Simulation summary

At the r²SCAN+rVV10 level, C₇H₁₃N₃O₃ (P2₁, No. 4) shows an electrons per atom (filled shells, N 2p) of 3.4 and a band centre from the valence band top (filled shells, N 2p) of -6.27 eV. According to DFT-r2SCAN, Ti4IrN2 (Cmcm) has an electrons per atom (filled shells, Ti 3d) of 2.7, a band centre from the Fermi level (filled shells, Ti 3d) of -2.70 eV, an electrons per atom (filled shells, Ir 5d) of 7.9, a band centre from the Fermi level (filled shells, Ir 5d) of -3.57 eV, an electrons per atom (filled shells, N 2p) of 4.2 and a band centre from the Fermi level (filled shells, N 2p) of -5.20 eV. According to DFT-r2SCAN, Hf₆Sn₂Si (P6̄2m, No. 189) has an electrons per atom (filled shells, Hf 5d) of 3.1, a band centre from the Fermi level (filled shells, Hf 5d) of -1.79 eV, an electrons per atom (filled shells, Sn 5s) of 1.3, a band centre from the Fermi level (filled shells, Sn 5s) of -8.15 eV, an electrons per atom (filled shells, Sn 5p) of 3.0 and a band centre from the Fermi level (filled shells, Sn 5p) of -2.94 eV. According to DFT-r2SCAN, NaEuGa₄ (P6̄m2, No. 187) has an electrons per atom (filled shells, Eu 5d) of 1.9, a band centre from the Fermi level (filled shells, Eu 5d) of -2.81 eV, an electrons per atom (filled shells, Eu 4f) of 6.8, a band centre from the Fermi level (filled shells, Eu 4f) of -0.36 eV, an electrons per atom (filled shells, Ga 4s) of 1.1 and a band centre from the Fermi level (filled shells, Ga 4s) of -6.28 eV. According to DFT-r2SCAN, Zn₂Ga₂Bi (I4/mmm, No. 139) has an electrons per atom (filled shells, Zn 3d) of 9.9, a band centre from the Fermi level (filled shells, Zn 3d) of -7.79 eV, an electrons per atom (filled shells, Ga 4s) of 1.4, a band centre from the Fermi level (filled shells, Ga 4s) of -5.86 eV, an electrons per atom (filled shells, Ga 4p) of 2.3 and a band centre from the Fermi level (filled shells, Ga 4p) of -4.02 eV. According to r²SCAN+U, Cs₄K₂CuSi₂O₈ (P4₂/mnm, No. 136) has an electrons per atom (filled shells, Cs 5p) of 5.9, a band centre from the valence band top (filled shells, Cs 5p) of -8.01 eV, an electrons per atom (filled shells, K 3p) of 6.0, a band centre from the valence band top (filled shells, K 3p) of -12.64 eV, an electrons per atom (filled shells, Cu 3d) of 9.3 and a band centre from the valence band top (filled shells, Cu 3d) of -3.70 eV. According to r²SCAN+U, Co₃Cr(PO₄)₄ (Pm, No. 6) has an electrons per atom (filled shells, O 2p) of 5.0 and a band centre from the valence band top (filled shells, O 2p) of -3.59 eV. According to DFT-r2SCAN, V₄Co₅ (I4/mmm, No. 139) has an electrons per atom (filled shells, V 3d) of 4.0, a band centre from the Fermi level (filled shells, V 3d) of -2.23 eV, an electrons per atom (filled shells, Co 3d) of 7.8 and a band centre from the Fermi level (filled shells, Co 3d) of -2.57 eV. According to DFT-r2SCAN, Rb₂Cu₃ZnF₁₂ (R3̄m, No. 166) has an electrons per atom (filled shells, Rb 4p) of 6.0, a band centre from the Fermi level (filled shells, Rb 4p) of -9.32 eV, an electrons per atom (filled shells, Cu 3d) of 8.8, a band centre from the Fermi level (filled shells, Cu 3d) of -3.93 eV, an electrons per atom (filled shells, Zn 3d) of 9.9 and a band centre from the Fermi level (filled shells, Zn 3d) of -4.14 eV. At the DFT-r2SCAN level, Ba₃Rh₇Zn₂ (R3̄m, No. 166) shows an electrons per atom (filled shells, Ba 5p) of 5.9, a band centre from the Fermi level (filled shells, Ba 5p) of -12.77 eV, an electrons per atom (filled shells, Rh 4d) of 8.6, a band centre from the Fermi level (filled shells, Rh 4d) of -1.74 eV, an electrons per atom (filled shells, Zn 3d) of 10 and a band centre from the Fermi level (filled shells, Zn 3d) of -6.84 eV. At the DFT-r2SCAN level, Sr₂Pd₅Ga₄ (Fmmm, No. 69) shows an electrons per atom (filled shells, Pd 4d) of 9.4, a band centre from the Fermi level (filled shells, Pd 4d) of -3.41 eV, an electrons per atom (filled shells, Ga 4s) of 1.3, a band centre from the Fermi level (filled shells, Ga 4s) of -6.62 eV, an electrons per atom (filled shells, Ga 4p) of 2.3 and a band centre from the Fermi level (filled shells, Ga 4p) of -2.93 eV. According to r²SCAN+U, CaMn(PO₄)₂ (P3̄, No. 147) has an electrons per atom (filled shells, Mn 3d) of 4.7, a band centre from the valence band top (filled shells, Mn 3d) of -4.43 eV, an electrons per atom (filled shells, P 3p) of 1.0, a band centre from the valence band top (filled shells, P 3p) of -5.17 eV, an electrons per atom (filled shells, O 2p) of 5.0 and a band centre from the valence band top (filled shells, O 2p) of -2.97 eV. According to DFT-r2SCAN, Mg₅Ga (Cmmm, No. 65) has an electrons per atom (filled shells, Ga 4s) of 1.7, a band centre from the Fermi level (filled shells, Ga 4s) of -6.12 eV, an electrons per atom (filled shells, Ga 4p) of 3.6 and a band centre from the Fermi level (filled shells, Ga 4p) of -2.50 eV. According to DFT-r2SCAN, Ti₄SnC₂S (P6̄m2, No. 187) has an electrons per atom (filled shells, Ti 3d) of 2.9, a band centre from the Fermi level (filled shells, Ti 3d) of -2.91 eV, an electrons per atom (filled shells, Sn 5s) of 1.5, a band centre from the Fermi level (filled shells, Sn 5s) of -7.85 eV, an electrons per atom (filled shells, Sn 5p) of 2.9 and a band centre from the Fermi level (filled shells, Sn 5p) of -3.61 eV. At the DFT-r2SCAN level, hexagonal ZnTiO₃ shows an electrons per atom (filled shells, Zn 3d) of 9.9, a band centre from the valence band top (filled shells, Zn 3d) of -4.16 eV, an electrons per atom (filled shells, Ti 3d) of 2.0, a band centre from the valence band top (filled shells, Ti 3d) of -3.00 eV, an electrons per atom (filled shells, O 2p) of 5.0 and a band centre from the valence band top (filled shells, O 2p) of -2.43 eV. At the r²SCAN+rVV10 level, BaThS₃ (Pnma, No. 62) shows an electrons per atom (filled shells, Ba 5p) of 6.0, a band centre from the valence band top (filled shells, Ba 5p) of -11.78 eV, an electrons per atom (filled shells, Th 6d) of 2.2, an electrons per atom (filled shells, Th 5f) of 0.6, a band centre from the valence band top (filled shells, Th 5f) of -1.27 eV and an electrons per atom (filled shells, S 3p) of 4.9. According to DFT-r2SCAN, CePtSi (I4₁md, No. 109) has an electrons per atom (filled shells, Si 3p) of 2.9 and a band centre from the Fermi level (filled shells, Si 3p) of -2.84 eV. At the r²SCAN+rVV10 level, Rb₃YNp₂Te₆ (C2/m, No. 12) shows an electrons per atom (filled shells, Rb 4p) of 6.0, a band centre from the valence band top (filled shells, Rb 4p) of -11.56 eV, an electrons per atom (filled shells, Y 4d) of 1.8, an electrons per atom (filled shells, Np 6d) of 1.9, an electrons per atom (filled shells, Np 5f) of 4.2 and a band centre from the valence band top (filled shells, Np 5f) of -0.52 eV. At the DFT-r2SCAN level, Gd₂ThP₃ (Immm, No. 71) shows an electrons per atom (filled shells, P 3p) of 3.8 and a band centre from the Fermi level (filled shells, P 3p) of -2.88 eV. According to DFT-r2SCAN, YMg₂Ga₆ (P6/mmm, No. 191) has an electrons per atom (filled shells, Y 4d) of 2.4, a band centre from the Fermi level (filled shells, Y 4d) of -2.49 eV, an electrons per atom (filled shells, Ga 4s) of 1.1, a band centre from the Fermi level (filled shells, Ga 4s) of -6.85 eV, an electrons per atom (filled shells, Ga 4p) of 2.4 and a band centre from the Fermi level (filled shells, Ga 4p) of -3.57 eV. At the DFT-r2SCAN level, CaIn2N2 (R-3m) shows an electrons per atom (filled shells, In 5s) of 0.9, a band centre from the Fermi level (filled shells, In 5s) of -5.59 eV, an electrons per atom (filled shells, In 5p) of 1.3, a band centre from the Fermi level (filled shells, In 5p) of -3.25 eV, an electrons per atom (filled shells, N 2p) of 4.4 and a band centre from the Fermi level (filled shells, N 2p) of -2.75 eV. At the r²SCAN+rVV10 level, Rb₂CeYSe₄ (P2/m, No. 10) shows an electrons per atom (filled shells, Rb 4p) of 6.0, a band centre from the valence band top (filled shells, Rb 4p) of -11.78 eV, an electrons per atom (filled shells, Ce 5d) of 1.7, an electrons per atom (filled shells, Ce 4f) of 1.2, a band centre from the valence band top (filled shells, Ce 4f) of -0.25 eV and an electrons per atom (filled shells, Y 4d) of 1.7. At the r²SCAN+U+rVV10 level, CuSO₄·H₂O (P1̄, No. 2) shows an electrons per atom (filled shells, Cu 3d) of 9.2, a band centre from the valence band top (filled shells, Cu 3d) of -3.05 eV, an electrons per atom (filled shells, H 1s) of 0.4, a band centre from the valence band top (filled shells, H 1s) of -7.23 eV, an electrons per atom (filled shells, S 3p) of 1.2 and a band centre from the valence band top (filled shells, S 3p) of -6.27 eV. According to r²SCAN+rVV10, PtVTe₄ (P2/m, No. 10) has an electrons per atom (filled shells, Pt 5d) of 8.9, a band centre from the Fermi level (filled shells, Pt 5d) of -3.92 eV, an electrons per atom (filled shells, V 3d) of 3.8, a band centre from the Fermi level (filled shells, V 3d) of -1.42 eV, an electrons per atom (filled shells, Te 5s) of 1.9 and a band centre from the Fermi level (filled shells, Te 5s) of -11.36 eV. At the DFT-r2SCAN level, CaAu₃InAl (C2/c, No. 15) shows an electrons per atom (filled shells, Au 5d) of 9.7, a band centre from the Fermi level (filled shells, Au 5d) of -5.00 eV, an electrons per atom (filled shells, In 5s) of 1.5, a band centre from the Fermi level (filled shells, In 5s) of -5.27 eV, an electrons per atom (filled shells, In 5p) of 2.3 and a band centre from the Fermi level (filled shells, In 5p) of -2.99 eV. According to DFT-r2SCAN, SrZnOSe (P2₁2₁2₁, No. 19) has an electrons per atom (filled shells, Zn 3d) of 9.9, a band centre from the valence band top (filled shells, Zn 3d) of -5.71 eV, an electrons per atom (filled shells, O 2p) of 5.4, a band centre from the valence band top (filled shells, O 2p) of -2.45 eV, an electrons per atom (filled shells, Se 4p) of 5.3 and a band centre from the valence band top (filled shells, Se 4p) of -1.46 eV. According to DFT-r2SCAN, Pd₈AuSb₂ (Cm, No. 8) has an electrons per atom (filled shells, Sb 5p) of 3.1 and a band centre from the Fermi level (filled shells, Sb 5p) of -4.61 eV. According to DFT-r2SCAN, Ca₂ZrPt₄Ge₃ (P4̄m2, No. 115) has an electrons per atom (filled shells, Zr 4d) of 3.1, a band centre from the Fermi level (filled shells, Zr 4d) of -2.89 eV, an electrons per atom (filled shells, Pt 5d) of 9.0, a band centre from the Fermi level (filled shells, Pt 5d) of -3.98 eV, an electrons per atom (filled shells, Ge 4s) of 1.5 and a band centre from the Fermi level (filled shells, Ge 4s) of -9.34 eV. According to r²SCAN+rVV10, K2NaScBi2 (Ibam) has an electrons per atom (filled shells, Bi 6p) of 4.4 and a band centre from the valence band top (filled shells, Bi 6p) of -1.22 eV. According to DFT-r2SCAN, NbV₃Sn₂C₂ (P3m1, No. 156) has an electrons per atom (filled shells, Nb 4d) of 4.2, a band centre from the Fermi level (filled shells, Nb 4d) of -3.30 eV, an electrons per atom (filled shells, V 3d) of 3.9, a band centre from the Fermi level (filled shells, V 3d) of -2.55 eV, an electrons per atom (filled shells, Sn 5s) of 1.4 and a band centre from the Fermi level (filled shells, Sn 5s) of -7.95 eV. According to DFT-r2SCAN, TlAl₃(BO₃)₄ (R32, No. 155) has an electrons per atom (filled shells, Tl 6s) of 0.8, a band centre from the valence band top (filled shells, Tl 6s) of -5.59 eV, an electrons per atom (filled shells, Tl 6p) of 0.7, a band centre from the valence band top (filled shells, Tl 6p) of -3.48 eV, an electrons per atom (filled shells, Al 3p) of 0.7 and a band centre from the valence band top (filled shells, Al 3p) of -4.53 eV. According to DFT-r2SCAN, Cr2AlC (R-3m) has an electrons per atom (filled shells, Cr 3d) of 5.0, a band centre from the Fermi level (filled shells, Cr 3d) of -2.65 eV, an electrons per atom (filled shells, Al 3p) of 2.2, a band centre from the Fermi level (filled shells, Al 3p) of -3.54 eV, an electrons per atom (filled shells, C 2p) of 3.3 and a band centre from the Fermi level (filled shells, C 2p) of -4.78 eV.